DFT results

formula & symmetry & method & near-Fermi-level density of states (DOS, window half-width ≈ 0.4 eV) [states/eV per atom] \\
\hline
NbW3CN3 & P-6m2, No. 187 & r2SCAN+rVV10 & 0.336 \\